First-principles data

bare monoclinic HfO2(-111), surface O atom (bonded to 2 Hf; level with the surface's top heavy atom; one of 3 alike) by r2SCAN+rVV10 → bond length O-Hf 1.97 Å